Compound & Space group & System & Functional & Remark & Theoretical maximum gap around the Fermi energy [eV] & Theoretical electronic gap between occupied and empty levels [eV] & Cell spin magnetic moment [μB] & Largest local magnetic moment (spin contribution) [μB] \\
\hline
yttrium zirconate (Y2Zr2O7) & C2/m & point defect F_O (4-fold site), site fraction 1/21 & hybrid DFT (HSE06) & - & 4.231 & 1.259 & 1 & 0.183 \\
ilmenite nickel(II) titanate & R-3 & point defect Hf_Ti, site fraction 1/8 & DD-r2SCANH & not the ground state & 3.639 & 3.639 & 16 & 1.724 \\